perovskite-type SrTiO3 in which hafnium replaces 1 of the titanium atoms in 4 formula units ((001) epilayer with +3% biaxial strain, sp. gr. P2) was studied in r2SCAN+rVV10 (remark: not checked against measurements; for one orientation of the dopants), where its theoretical band gap equals 3.08 eV.